First-principles data

orthorhombic barium tantalum phosphide (Ba3TaP4) (No. 62) by r2SCAN+rVV10 → avg. Bader charge (Ba) 1.33 e, avg. Bader charge (Ta) 1.43 e, avg. Bader charge (P) -1.36 e
tetragonal manganese cobalt aluminum carbide (MnCo2AlC) (No. 123) by r2SCAN meta-GGA → volume 10.6 Å³/atom
orthorhombic strontium copper selenide (SrCu2Se2) (No. 62) by r2SCAN meta-GGA → shear modulus μ 27.1 GPa, modulus of elasticity 71.6 GPa, Poisson's ratio (μ) 0.32, ρ_calc 6.06 g/cc, inverse volume compressibility 66.7 GPa, A^U 0.36
rhombohedral Sc8P3NS3 (No. 166) by r2SCAN meta-GGA → electron occupation of the 3p subshell per sulfur atom 4.8, occupied S 3p band center relative to the Fermi level -5.24 eV
trigonal Pd2SbTe3 (No. 164) by r2SCAN meta-GGA → average volume of palladium atoms by Bader partitioning 18.9 Å^3, average volume of antimony atoms by Bader partitioning 25.8 Å^3, average volume of tellurium atoms by Bader partitioning 28.1 Å^3
trigonal U2O2Se (No. 164) by r2SCAN meta-GGA → unsigned on-site spin magnetic moment (U, w/ SOC) 1.98 μB
monoclinic barium manganese iron fluoride (BaMnFeF7) (No. 14) by r2SCAN+U → Curie point 120 K, T_MFA 220 K, Weiss temperature -235 K, spin wave (SW) bandwidth W_SW 24 meV
rhombohedral yttrium aluminum sulfide (Y9Al5S21) (No. 146) by r2SCAN meta-GGA → shear modulus μ 37.5 GPa, modulus of elasticity 94.8 GPa, Poisson's ratio (μ) 0.26, ρ_calc 3.63 g/cc, inverse volume compressibility 66.4 GPa, A^U 0.09